Relaxed structures from a DFT study of Ti substituting for Hf at the (011) twin boundary in monoclinic HfO2

They can include metastable forms and reference structures, such as a clean host or a free molecule. Learned potentials proposed many of the starting structures, and made any amorphous part.

A slab (Hf107O216Ti), relaxed in r2SCAN:
324
Lattice="9.3556 -7.3571 0 5.9847 7.3571 0 0 0 45.45" pbc="T T F"
O 9.427 3.946 6.493
O 4.305 3.97 6.611
O 8.573 -3.413 6.669
O 3.244 0.321 6.751
O 8.291 0.327 6.854
O 13.518 0.351 6.893
Hf 3.121 -1.614 7.33
Hf 3.787 2.181 7.346
Hf 8.994 2.173 7.285
Hf 8.264 -5.213 7.422
Hf 8.119 -1.604 7.474
Hf 13.265 -1.609 7.456
O 6.34 -2.37 7.702
O 11.506 -2.416 7.716
O 5.576 1.617 7.73
O 10.76 1.583 7.693
O 7.342 5.069 7.724
O 10.059 -5.789 7.903
O 7.248 -4.811 9.128
O 9.273 -1.787 9.099
O 4.097 -1.716 9.073
O 8.103 2.576 9.083
O 5.04 5.591 9.089
O 2.952 2.555 9.181
O 7.068 -0.663 9.452
O 12.183 -0.676 9.455
Hf 6.404 1.283 9.458
Hf 11.528 1.255 9.457
Hf 11.042 -2.694 9.604
Hf 5.875 -2.609 9.603
O 1.857 -0.534 9.575
Ti 1.255 1.256 9.608
Hf 6.822 4.751 9.597
O 9.936 -4.3 10.207
O 5.71 3.12 10.181
O 10.796 3.102 10.154
O 8.98 -6.619 10.398
O 4.716 0.742 10.43
O 9.826 0.725 10.409
Hf 3.446 -0.768 10.902
Hf 8.598 -0.83 10.894
Hf 13.709 -0.828 10.898
O 7.476 -2.798 11.08
O 12.627 -2.78 11.098
O 8.38 4.574 11.085
Hf 8.201 -4.77 11.213
Hf 3.961 2.594 11.204
Hf 9.074 2.582 11.204
O 7.535 1.13 11.362
O 12.657 1.116 11.362
O 2.406 1.162 11.389
O 10.283 -1.852 11.458
O 5.15 -1.809 11.451
O 6.047 5.537 11.463
O 9.394 -5.227 12.779
O 5.167 2.142 12.772
O 10.284 2.143 12.756
O 2.821 -0.851 12.924
O 7.936 -0.871 12.912
O 13.056 -0.862 12.922
Hf 6.361 -2.304 13.006
Hf 11.488 -2.305 13.023
Hf 7.246 5.054 13.021
O 7.051 -4.316 13.13
O 2.818 3.049 13.14
O 7.933 3.042 13.125
Hf 1.701 1.073 13.373
Hf 6.816 1.066 13.356
Hf 11.934 1.064 13.361
O 5.595 -0.484 13.809
O 10.705 -0.482 13.804
O 6.468 6.874 13.819
O 4.73 -2.852 14.144
O 9.848 -2.854 14.152
O 5.61 4.505 14.152
Hf 8.61 -4.397 14.59
Hf 4.377 2.959 14.59
Hf 9.486 2.956 14.585
O 3.272 0.994 14.814
O 8.385 0.99 14.8
O 13.495 0.992 14.809
Hf 3.941 -1.023 14.908
Hf 9.051 -1.026 14.905
Hf 14.169 -1.023 14.911
O 7.476 -2.476 14.997
O 12.596 -2.472 15.005
O 8.352 4.882 15
O 10.244 -5.516 15.181
O 6.007 1.834 15.172
O 11.117 1.834 15.168
O 5.166 -1.328 16.498
O 10.28 -1.326 16.496
O 6.039 6.03 16.502
O 7.978 -4.441 16.596
O 3.74 2.917 16.597
O 8.852 2.913 16.59
Hf 2.18 1.474 16.706
Hf 7.292 1.471 16.701
Hf 12.404 1.472 16.703
O 2.802 -0.579 16.807
O 7.916 -0.58 16.802
O 13.03 -0.577 16.808
Hf 6.81 -2.475 17.009
Hf 11.925 -2.473 17.012
Hf 7.682 4.883 17.01
O 5.595 -4.042 17.379
O 10.713 -4.041 17.387
O 6.47 3.314 17.382
O 10.076 -6.424 18.136
O 5.832 0.932 18.131
O 10.945 0.931 18.131
Hf 4.329 -0.652 18.363
Hf 9.442 -0.652 18.361
Hf 14.557 -0.65 18.365
O 8.356 -2.629 18.467
O 3.348 1.253 18.526
O 8.46 1.253 18.524
O 13.573 1.254 18.525
O 4.115 4.729 18.47
O 9.227 4.726 18.467
Hf 9.132 -4.594 18.606
Hf 4.891 2.762 18.605
Hf 10.004 2.761 18.604
O 5.963 -1.713 18.88
O 11.076 -1.712 18.881
O 6.834 5.644 18.882
O 5.408 -4.225 20.13
O 10.519 -4.225 20.136
O 6.279 3.132 20.133
O 3.199 -0.733 20.259
O 8.313 -0.732 20.259
O 13.426 -0.731 20.261
Hf 2.192 1.268 20.291
Hf 7.307 1.267 20.29
Hf 12.42 1.268 20.292
O 3.661 2.91 20.35
O 7.904 -4.446 20.351
Hf 7.101 -2.526 20.355
Hf 12.215 -2.526 20.356
O 8.775 2.91 20.35
Hf 7.973 4.83 20.356
O 9.669 -6.525 20.901
O 5.428 0.832 20.899
O 10.542 0.833 20.901
O 5.977 -1.746 21.795
O 11.091 -1.745 21.795
O 6.849 5.611 21.795
O 8.355 -2.682 22.134
O 3.06 1.158 22.11
O 8.173 1.158 22.11
O 13.287 1.159 22.111
Hf 4.806 2.567 22.15
O 4.113 4.674 22.134
O 9.226 4.674 22.135
Hf 9.049 -4.79 22.15
Hf 9.919 2.567 22.151
Hf 4.355 -0.657 22.338
Hf 9.468 -0.657 22.339
Hf 14.582 -0.656 22.339
O 5.664 -4.21 22.997
O 10.777 -4.21 22.999
O 6.535 3.147 22.998
O 9.586 -6.517 23.366
O 5.343 0.84 23.365
O 10.457 0.84 23.366
Hf 6.81 -2.574 23.648
Hf 11.924 -2.574 23.648
Hf 7.681 4.783 23.648
O 2.736 -0.648 23.885
O 7.849 -0.648 23.886
O 12.963 -0.648 23.885
O 7.946 -4.433 24.048
Hf 2.095 1.385 24.034
Hf 7.208 1.385 24.034
Hf 12.322 1.385 24.034
O 3.704 2.924 24.048
O 8.817 2.924 24.048
O 5.036 -1.682 24.156
O 10.15 -1.682 24.156
O 5.908 5.675 24.156
O 10.372 -5.219 25.594
O 6.13 2.138 25.594
O 11.243 2.139 25.594
O 7.442 -2.515 25.68
O 12.555 -2.515 25.68
Hf 3.929 -1.026 25.747
Hf 9.042 -1.026 25.747
Hf 14.155 -1.026 25.747
O 8.313 4.842 25.68
O 3.265 1.012 25.839
O 8.378 1.012 25.839
O 13.492 1.012 25.839
Hf 8.586 -4.38 26.105
Hf 4.344 2.977 26.105
Hf 9.458 2.977 26.105
O 4.622 -2.79 26.706
O 9.736 -2.79 26.706
O 0.551 -0.434 26.671
O 5.664 -0.434 26.671
O 10.778 -0.434 26.671
O 5.494 4.568 26.706
Hf 1.695 1.135 27.342
Hf 6.809 1.135 27.342
Hf 11.922 1.135 27.342
O 7.02 -4.277 27.601
Hf 6.38 -2.234 27.623
Hf 11.493 -2.234 27.623
O 2.778 3.08 27.601
O 7.891 3.08 27.601
Hf 7.251 5.123 27.623
O 2.831 -0.755 27.733
O 7.944 -0.755 27.733
O 13.058 -0.755 27.733
O 9.302 -5.309 27.901
O 5.06 2.048 27.901
O 10.174 2.048 27.901
O 5.218 -1.637 29.196
O 10.332 -1.637 29.196
O 6.09 5.72 29.196
O 2.337 1.172 29.371
O 7.45 1.172 29.371
O 12.564 1.172 29.371
Hf 8.153 -4.696 29.478
O 7.515 -2.654 29.518
O 12.628 -2.654 29.518
Hf 3.911 2.661 29.478
Hf 9.024 2.661 29.478
O 8.386 4.703 29.518
Hf 3.478 -0.717 29.775
Hf 8.592 -0.717 29.775
Hf 13.705 -0.717 29.775
O 8.883 -6.498 30.372
O 9.893 -4.129 30.401
O 4.641 0.859 30.372
O 9.754 0.859 30.372
O 5.651 3.228 30.401
O 10.765 3.228 30.401
Hf 5.94 -2.554 30.997
Hf 11.054 -2.554 30.997
Hf 6.811 4.803 30.997
O 1.901 -0.618 31.262
O 7.014 -0.618 31.262
O 12.128 -0.618 31.262
Hf 1.268 1.424 31.298
Hf 6.381 1.424 31.298
Hf 11.494 1.424 31.298
O 7.079 -4.444 31.417
O 2.837 2.914 31.417
O 7.95 2.913 31.417
O 4.206 -1.622 31.569
O 9.32 -1.622 31.569
O 5.077 5.735 31.569
O 9.444 -5.36 32.875
O 5.202 1.997 32.875
O 10.315 1.997 32.875
O 6.583 -2.526 33.039
O 11.696 -2.526 33.039
O 7.454 4.831 33.039
Hf 3.034 -1.043 33.158
Hf 8.148 -1.043 33.158
Hf 13.261 -1.043 33.158
O 2.4 1.004 33.179
O 7.513 1.004 33.179
O 12.627 1.004 33.179
Hf 7.724 -4.412 33.466
Hf 3.482 2.945 33.466
Hf 8.596 2.945 33.466
O 3.782 -2.844 34.034
O 8.895 -2.844 34.034
O 4.653 4.513 34.034
O 4.774 -0.479 34.074
O 9.887 -0.479 34.074
O 5.645 6.878 34.074
Hf 10.177 -6.274 34.631
Hf 5.935 1.083 34.631
Hf 11.049 1.083 34.631
O 6.139 -4.313 34.937
O 11.252 -4.313 34.937
O 7.01 3.044 34.937
Hf 5.539 -2.26 34.964
Hf 10.652 -2.26 34.964
Hf 6.41 5.097 34.964
O 1.965 -0.772 35.101
O 7.079 -0.772 35.101
O 12.192 -0.772 35.101
O 8.438 -5.337 35.269
O 4.196 2.02 35.269
O 9.31 2.02 35.27
O 4.342 -1.74 36.545
O 9.456 -1.74 36.545
O 5.214 5.617 36.545
O 1.429 1.14 36.68
O 6.542 1.14 36.68
O 11.655 1.14 36.68
Hf 7.245 -4.701 36.841
O 6.67 -2.686 36.849
O 11.783 -2.686 36.849
Hf 3.003 2.656 36.841
Hf 8.117 2.656 36.841
O 7.541 4.672 36.849
Hf 2.644 -0.849 37.333
Hf 7.758 -0.849 37.333
Hf 12.871 -0.849 37.333
O 8.936 -4.171 37.759
O 3.683 0.872 37.837
O 8.796 0.872 37.837
O 13.909 0.871 37.837
O 4.694 3.186 37.759
O 9.807 3.186 37.759
Hf 5.061 -2.566 38.298
Hf 10.174 -2.566 38.298
Hf 5.932 4.791 38.298
Hf 9.815 -5.987 38.363
Hf 5.573 1.37 38.363
Hf 10.686 1.37 38.363
O 0.955 -0.622 38.611
O 6.068 -0.622 38.611
O 11.182 -0.622 38.611
O 6.033 -4.477 38.765
O 11.146 -4.477 38.766
O 6.904 2.88 38.766
O 3.437 -1.725 38.944
O 8.551 -1.725 38.944
O 13.664 -1.725 38.944
